* hydroxylated monoclinic HfO2 (001) slab, 7.6 bridging OH per nm², 5.7 OH per nm² replaced by Cl, 1.05 nm² cell: HSE06//r2SCAN+rVV10 valence band edge of the slab, referenced to the vacuum level -8.41 eV, conduction band minimum of the slab relative to vacuum -3.35 eV
* t-ZrO2, point defect Co_i: DFT-HSE06 (remark: a lower state may be missing; this method missed its lab check on levels) PL FWHM (300 K, hole capture, initial charge +1) 0.62 eV